First-principles data

cubic strontium titanium oxide (uniaxially strained by -1.5% along [001]) was studied in AM05, where its lowest zone-center optical phonon frequency (negative if imaginary) equals -115.4 1/cm.
Within PBE+D3(BJ), PtAs2 in P-3m1 is found to have a lowest zone-center optical phonon frequency (negative if imaginary) of 130.3 1/cm.
RuS₂ (ruthenium disulphide) in Pa3̄, No. 205 (same cell size and shape as RuSe₂) was studied in SevenNet-l3i5 (machine-learned potential), where its lowest zone-center optical phonon frequency (negative if imaginary) equals -46.83 1/cm.
MoAg in Cmmm (+2% biaxial strain in the (100) plane) was studied in MACE-MPA-0 (machine-learned potential), where its lowest zone-center optical phonon frequency (negative if imaginary) equals 69.88 1/cm.
A two-dimensional structure of ordered Mo₀.₅W₀.₅Te₂ (-1.5% in-plane biaxial strain) was studied in PET-MAD-S 1.6 (machine-learned potential), where its lowest zone-center optical phonon frequency (negative if imaginary) equals 52.19 1/cm.
Cd₃S₂Se in I4̄m2, No. 119 was studied in MACE-MPA-0 (machine-learned potential), where its lowest zone-center optical phonon frequency (negative if imaginary) equals 39.97 1/cm.
Within DFT-PBE, rhombohedral antimony (-0.5% (0001) biaxial strain) is found to have a lowest zone-center optical phonon frequency (negative if imaginary) of 114.8 1/cm.
willemite-II silicon nitride (at p = 8 GPa) was studied in DFT-PBEsol, where its lowest zone-center optical phonon frequency (negative if imaginary) equals 270.6 1/cm.
tetragonal zirconium oxide was studied in DFT-PBE, where its lowest zone-center optical phonon frequency (negative if imaginary) equals 72.79 1/cm.
Within DFT-PBEsol, SrBiO₂I in Cmcm, No. 63 (uniaxially strained by -1% along [100]) is found to have a lowest zone-center optical phonon frequency (negative if imaginary) of 57.52 1/cm.
ordered Hf₀.₂Zr₀.₈N in R3̄m, No. 166 was studied in PET-OMat-S (machine-learned potential), where its lowest zone-center optical phonon frequency (negative if imaginary) equals 86.11 1/cm.
Within PBE+D3(BJ), ordered InP₀.₂As₀.₈ in I4̄, No. 82 (+2% (001) biaxial strain) is found to have a lowest zone-center optical phonon frequency (negative if imaginary) of 57.16 1/cm.
Within GFN1-xTB (tight binding), 2H-tungsten diselenide (uniaxially strained by +1% along [112̄0]) is found to have a lowest zone-center optical phonon frequency (negative if imaginary) of 22.65 1/cm.
Within DFT-r2SCAN, a two-dimensional structure of GaTe (gallium(II) telluride) is found to have a lowest zone-center optical phonon frequency (negative if imaginary) of 46.62 1/cm.
Within DFT-PBEsol, AgAl in R3̄m, No. 166 is found to have a lowest zone-center optical phonon frequency (negative if imaginary) of 132.4 1/cm.
ordered Hf₀.₅Zr₀.₅N in P6̄m2, No. 187 (uniaxially strained by +3.6% along [0001], zero transverse strain) was studied in PET-MAD-S 1.6 (machine-learned potential), where its lowest zone-center optical phonon frequency (negative if imaginary) equals 143.0 1/cm.
GeSSe in Imma, No. 74 was studied in PET-OMat-S (machine-learned potential), where its lowest zone-center optical phonon frequency (negative if imaginary) equals 64.81 1/cm.
Within DFT-PBE, Na5CoSO2 in P4/mmm (-1% biaxial strain in the (001) plane) is found to have a lowest zone-center optical phonon frequency (negative if imaginary) of 80.48 1/cm.
Within PET-OMAD-S (machine-learned potential), CdTiAs2 in R3m is found to have a lowest zone-center optical phonon frequency (negative if imaginary) of 55.90 1/cm.
A two-dimensional structure of KBr (potassium bromide) was studied in PET-MAD-S 1.6 (machine-learned potential), where its lowest zone-center optical phonon frequency (negative if imaginary) equals 34.02 1/cm.
Within DFT-r2SCAN, ScInO3 in Cm is found to have a lowest zone-center optical phonon frequency (negative if imaginary) of 67.60 1/cm, a ⟨ε∞⟩ of 4.285 and a polarization-averaged long-wavelength refractive index of 2.070.
Within PET-MAD-S 1.6 (machine-learned potential), Mg₂LaTe₃F in P6̄m2, No. 187 is found to have a lowest zone-center optical phonon frequency (negative if imaginary) of 63.06 1/cm.
Within DFT-PBEsol, ZrSiS (zirconium silicon sulfide) in P4/nmm, No. 129 (+1.6% (110) biaxial strain) is found to have a lowest zone-center optical phonon frequency (negative if imaginary) of 129.2 1/cm.
Sr₂PH in P3m1, No. 156 was studied in vdW-DF-cx, where its lowest zone-center optical phonon frequency (negative if imaginary) equals 100.2 1/cm.